{"formula": "HexSH adsorbed on amorphous SiO2 with 2.1 OSiMe3 and 2.1 OH per nm²", "case": "not dissociated, surface concentration 0.69E14 cm-2", "xc": "r²SCAN+rVV10", "remark": "one small patch, and a learned potential made the glass; the surface is metastable, as it has a lower form", "deformation energy of the surface [eV]": 0.08, "deformation energy of the adsorbate [eV]": 0.02, "interaction energy of the deformed adsorbate and surface [eV]": -0.80, "nonlocal dispersion term of the adsorption energy [eV]": -0.57}